Calculated properties

r2SCAN meta-GGA run on orthorhombic Sc3NbN4 (Cmmm, No. 65) finished: minimum Nb–N interatomic distance = 2.19 Å, minimum Sc–N interatomic distance = 2.23 Å
r2SCAN meta-GGA run on orthorhombic Ir3Zn2Ga (Cmmm, No. 65) finished: minimum Ir–Ga interatomic distance = 2.57 Å, minimum Ir–Zn interatomic distance = 2.60 Å
r2SCAN meta-GGA run on Ca2Au2Hg3 (Cmmm) finished: closest Au–Au contact distance = 2.77 Å, minimum Au–Hg interatomic distance = 2.84 Å, closest Hg–Hg contact distance = 2.93 Å, minimum Ca–Au interatomic distance = 3.05 Å
r2SCAN+rVV10 run on triclinic C16H15FO4 (P-1, No. 2) finished: minimum C–H interatomic distance = 1.08 Å, minimum C–O interatomic distance = 1.21 Å, minimum C–F interatomic distance = 1.35 Å, closest C–C contact distance = 1.36 Å